PBEsol predicts that Mg₆AgGa₂ (space group P6̄2m, hexagonal) has a formation energy of -0.2 eV atom⁻¹. LDA predicts that NbWS₄ (space group P2/m, monoclinic) (remark: doubtful: it includes the strain energy of another functional's geometry) has a formation energy of -0.9 eV atom⁻¹.